We ran GGA-PBEsol on Ga_Al (next to 2 Al and 6 Au) in La2Au7Al3 (space group P2/m) (1 in 6) and found that its density of states within about 0.4 eV of the Fermi level is 0.459 states/eV per atom.